Simulation summary

BaCuPuSe3 (Cmcm)
functional: DFT-HSE06
computed least direct gap: 1.29 eV

K2PbUBr8 (P2/m, No. 10)
functional: r2SCAN+U
computed least direct gap: 1.28 eV
computed band gap with spin-orbit coupling: 1.27 eV

K2CaThF8 (I-4m2, No. 119)
functional: DFT-HSE06
computed least direct gap: 9.09 eV
computed band gap with spin-orbit coupling: 9.08 eV
computed least direct gap with spin-orbit coupling: 9.09 eV

Rb2LiCoH6 (P-3m1, No. 164)
functional: DFT-HSE06
computed least direct gap: 4.69 eV
computed band gap with spin-orbit coupling: 4.61 eV

C26H16CuN4O4 (P-1, No. 2)
functional: DFT-HSE06
computed least direct gap: 3.39 eV

AgRhPuO6 (C2/c, No. 15)
functional: DFT-HSE06
computed least direct gap: 0.80 eV

Tl2PbHgCl4 (C2/m, No. 12)
functional: DFT-HSE06
computed least direct gap: 3.07 eV
computed band gap with spin-orbit coupling: 2.06 eV
computed least direct gap with spin-orbit coupling: 2.71 eV

C8H8OS2 (P-1)
functional: DFT-HSE06
computed least direct gap: 2.86 eV
computed band gap with spin-orbit coupling: 2.74 eV

KCuTcCl6 (P-31c)
functional: DFT-HSE06
computed least direct gap: 1.33 eV

Pb3Ga3Ge2SbO14 (P321, No. 150)
functional: DFT-HSE06
computed least direct gap: 4.07 eV
computed band gap with spin-orbit coupling: 3.63 eV
computed least direct gap with spin-orbit coupling: 3.83 eV

MnPt3O6 (Cmmm, No. 65)
functional: DFT-HSE06
computed least direct gap: 1.29 eV
computed band gap with spin-orbit coupling: 1.21 eV

K2CoO2 (P21/c, No. 14)
functional: DFT-HSE06
computed least direct gap: 3.65 eV

BiIrS (P213)
functional: DFT-HSE06
computed least direct gap: 1.76 eV
computed band gap with spin-orbit coupling: 1.21 eV
computed least direct gap with spin-orbit coupling: 1.54 eV

Tl(NH3)2Cl (C2/c)
functional: DFT-HSE06
computed least direct gap: 4.38 eV
computed band gap with spin-orbit coupling: 4.26 eV
computed least direct gap with spin-orbit coupling: 4.26 eV

Cd2PtBr8 (C2/m, No. 12)
functional: DFT-HSE06
computed least direct gap: 2.49 eV
computed band gap with spin-orbit coupling: 2.25 eV
computed least direct gap with spin-orbit coupling: 2.37 eV

Ca2Zn2As3 (C2/m, No. 12)
functional: DFT-HSE06
computed least direct gap: 0.86 eV
computed band gap with spin-orbit coupling: 0.81 eV

Ca2CdSb2 (Pnma, No. 62)
functional: DFT-HSE06
computed least direct gap: 0.78 eV
computed band gap with spin-orbit coupling: 0.62 eV
computed least direct gap with spin-orbit coupling: 0.62 eV

BaTaSbO6 (P-31c, No. 163)
functional: DFT-HSE06
computed least direct gap: 4.62 eV
computed band gap with spin-orbit coupling: 4.60 eV
computed least direct gap with spin-orbit coupling: 4.60 eV

C15H9NO3 (P21, No. 4)
functional: DFT-HSE06
computed least direct gap: 2.68 eV
computed band gap with spin-orbit coupling: 2.68 eV

C16H16N4O (P-1, No. 2)
functional: r2SCAN+rVV10
computed least direct gap: 2.21 eV

Y2Ag2USe6 (P-1, No. 2)
functional: DFT-HSE06
computed least direct gap: 2.22 eV

NaLaP2O7 (Pnma)
functional: DFT-r2SCAN
computed least direct gap: 5.40 eV

ZnIrNbO6 (P42nm, No. 102)
functional: DFT-HSE06
computed least direct gap: 1.49 eV

K3Sr2AmO6 (C2/m, No. 12)
functional: DFT-r2SCAN
computed least direct gap: 1.36 eV
computed band gap with spin-orbit coupling: 1.15 eV